DFT results

## AgCuBr2 [P3m1]
GGA-PBE results
lowest optical phonon at the zone centre (negative if imaginary): 24.92 cm⁻¹

## InGaAlP3 (11-20) surface [P3m1], 4.0 Å film
GGA-PBE results
mean distance to the nearest neighbour: 2.348 Å
distance between the film's outermost nuclei: 2.712 Å
shortest distance between two atoms: 2.306 Å

## alpha-cristobalite germanium(IV) oxide (001) surface, 11.0 Å film
r2SCAN+rVV10 results
electron affinity: 6.16 eV

## Ti2WMoSi4 [Pmm2], under +1.5% of biaxial strain in the (001) plane (on the ordered crystal's own axes)
r²SCAN results
density of states within about 0.4 eV of the Fermi level: 0.404 states/eV per atom

## NbRuCoAl [P4mm]
r²SCAN results
density of states within about 0.2 eV of the Fermi level: 0.669 states/eV per atom
mean Fermi velocity: 3.076 10⁵ m/s

## cobalt monophosphide, film, in (001) orientation,, about 11 Å thick, with As for the outermost P
optB88-vdW results
work function: 5.04 eV

## Pt3In7 [Im-3m], Ga on the In site (7-fold site), 7.14% Ga
GGA-PBEsol results
remark: doubtful
density of states within about 0.4 eV of the Fermi level: 0.287 states/eV per atom

## Cu3VSe2S2 [Cmm2]
DFT-LDA results
formation energy: -0.58 eV per atom

## NaLuO2 (001) surface [I41/amd], 5.0 Å film
HSE results
electron affinity: 1.51 eV

## Bi2InSbTe6, sheet
PBEsol+D3(BJ) results
remark: doubtful
electron affinity: 4.96 eV

## Al2Ru (110) surface [Fm-3m], 6.1 Å film
optB88-vdW results
density of states within about 0.2 eV of the Fermi level: 0.442 states/eV per atom

## WCrB8 [C2/m], C on the B site (site 2 of 4), 6.25% C
r²SCAN results
density of states within about 0.4 eV of the Fermi level: 0.135 states/eV per atom

## NbAlN2 (11-20) surface [P-3m1], 7.2 Å film
r²SCAN results
work function: 3.53 eV

## Al2MnCu (110) surface [P4/mmm], 5.9 Å film
GGA-PBEsol results
surface energy: 1.72 J/m²

## NaGaSe2 [I4/mcm], (101) surface, 4.9 Å film
optB88-vdW results
electron affinity: 2.36 eV

## CoPd (11-20) surface [P-6m2], 7.9 Å film
GGA-PBEsol results
work function: 4.69 eV

## In2Ga2SeS3, sheet
PBEsol+D3 results
remark: doubtful
hole mass (harmonic mean over directions): 0.321 m_e

## ordered BaTe0.5S0.5 [P4/mmm]
GLLB-SC results
hole mass (harmonic mean over directions): 0.427 m_e

## NbSnS2Se2 [P3m1], neutral S interstitial, 24-atom cell
PBE+D3(BJ) results
density of states within about 0.4 eV of the Fermi level: 0.274 states/eV per atom

## ordered Mg0.25Zn0.75O (010) surface [Cm], 4.9 Å film
PBE+D3 results
remark: doubtful: it includes the strain energy of another functional's geometry
surface energy: 1.39 J/m²

## LiPt [Pm-3m], neutral N interstitial, 32-atom cell, Pt-rich
PET-MAD-S 1.6 (machine-learned potential) results
formation energy: 2.16 eV

## ScTaMnCo (110) surface [P4mm], 8.6 Å film
r²SCAN results
remark: doubtful
density of states within about 0.2 eV of the Fermi level: 0.977 states/eV per atom

## FeCo2Pt3 (010) surface [C2/m], 5.7 Å film
GGA-PBE results
net magnetic moment: 1.44 μB per atom

## titanium trisulphide [P21/m], N on the S site (site 2 of 3), 1 in 24
r2SCAN+D3(BJ)-ATM results
remark: doubtful: it includes the strain energy of another functional's geometry
substitution energy: 2.70 eV